DFT results

| formula | space group | theory | result |
|---|---|---|---|
| C10H12BrNO2 | P21 | r2SCAN+rVV10 | splitting of the top two valence bands 0.00 eV |
| La3Au2Zn | Cmmm | DFT (r2SCAN) | hyperbolic window width 0.00 eV; interband ε2 averaged over 800–2500 nm 33 |